First-principles data

Calculations on the reaction SiH2* → SiH* + H* (decomposition of an adsorbed fragment; the group's H moves to a surface Si atom that is bonded to its site) bridging neighbouring atoms of two dimers in one row (Si and Si) on otherwise clean Si(001) surface in its 2×1 reconstruction under −3.0% in-plane strain (surface cell area 2.22 nm²) with r²SCAN+rVV10 yield a zero-point correction to the activation barrier of -0.08 eV.